Calculated properties

* PtCu5 (Cmmm), (010) surface, 5.4 Å film: r²SCAN theoretical bandgap energy 0.0 eV
* PbSi9 (No. 160): MACE-MPA-0 (machine-learned potential) enthalpy of formation 0.1 eV per atom
* FeI4Ni, sheet: HSE maximum spin magnetic moment on a single atom 3.550 μ_B
* corundum-type In2O3 (R-3c), (0001) surface, 9.7 Å film: GGA-PBEsol ⟨dNN⟩ 2.083 angstrom, vertical distance between the film's topmost and bottommost nuclei 7.377 angstrom, closest atom–atom distance 1.994 angstrom
* Cl6CoCr, sheet: vdW-DF2 maximum spin magnetic moment on a single atom 2.973 μ_B
* SSnTe, sheet: DFT-LDA theoretical bandgap energy 0.0 eV
* Ga4SSe3 (No. 156), point defect Hg_{Ga} (site 6 of 8), 1 in 24: vdW-DF2 (remark: doubtful) total magnetic moment per cell 0.001 μ_B, maximum spin magnetic moment on a single atom 0.000 μ_B
* AlInN2 (No. 26), (010) surface, 5.8 Å film: GGA-PBE E_surf 1.3 J/m²
* NbO5V (No. 26): HSE theoretical bandgap energy 2.7 eV
* TiTa2Ru3 (P4/mmm), (101) surface, 11.6 Å film: GGA-PBEsol E_surf 2.9 J/m²
* As2GaIn (No. 8), (010) surface, 10.4 Å film: GGA-PBE theoretical bandgap energy 0.9 eV; vs expt.: bulk Ga0.5In0.5As (alloy, F-43m): band gap = 0.81 eV
* Al2CuRh (No. 123): PET-OMat-S (machine-learned potential) enthalpy of formation -0.6 eV per atom
* La3LuO6 (No. 8): r2SCAN+D3(BJ) (remark: doubtful) hole effective mass (harmonic mean over directions) 2.902 m_0
* In2AlGaO6 (R3): r²SCAN (remark: doubtful: it includes the strain energy of another functional's geometry) energy of mixing ΔE_mix (reference states: InAlO3 and InGaO3, both in space group R3c) 3.346 meV atom⁻¹
* Ga3Sn, (010) film, about 8 Å thick (on the ordered crystal's own axes), with Pb for the outermost Sn: GGA-PBE workfunction 4.0 eV
* AgCoCuPd (No. 156): GGA-PBE net spin moment 0.5 μ_B/atom